First-principles data

Calculations on SiH4* on CO-precovered Si-terminated t-WSi2(112) (9.6 CO per nm²) (1.24 nm² cell) with rev-vdW-DF2 (remark: the surface itself rearranges; the layer rearranges into a lower form than its reference; the layer has a lower arrangement that the search missed; the search may have missed a lower arrangement of the layer; may include a further rebuilding of the surface; the layer is metastable) yield a max. Si-H bond length (adsorbate) of 1.52 Å.